## ZrGeO4 (P4/nbm)
DFT-PBEsol results
average electronic part of the relative permittivity: 5.130
polarization-averaged long-wavelength refractive index: 2.265
optical anisotropy Δn (n_e − n_o): 0.009